transition-state theory on HSE06-D3(BJ)//r2SCAN+rVV10 with a ωB97M-V cluster correction gives the etch step (*O)2SiF2 + HCl(g) → (*O)SiClF2 + *OH (HCl breaking the Si-O back bond) on amorphous SiO₂ with an areal fluorine density of 4.1 atoms/nm² (Si site with initial bond lengths Si-F 1.56, 1.58 Å and Si-O 1.60, 1.61 Å, breaking the 1.61 Å bond, 1.45 nm² cell) (remark: r2SCAN+rVV10 missed its lab check on barriers; one patch of a glass that a learned potential made; one site of one small amorphous model; the surface is metastable, as it has a lower form) a log10 of the reaction rate per free site in s⁻¹ from the gas phase at 1 Torr and 25 °C of -20.4, a log10 of the reaction rate per free site in s⁻¹ from the gas phase at 1 Torr and 250 °C of -10.7, a log10 of the reaction rate per free site in s⁻¹ from the gas phase at 1 Torr and 600 °C of -5.4, a decadic logarithm of the barrier-crossing rate constant in s⁻¹ from the adsorbed state at 25 °C of -16.0, a decadic logarithm of the barrier-crossing rate constant in s⁻¹ from the adsorbed state at 250 °C of -4.5 and a decadic logarithm of the barrier-crossing rate constant in s⁻¹ from the adsorbed state at 600 °C of 1.6.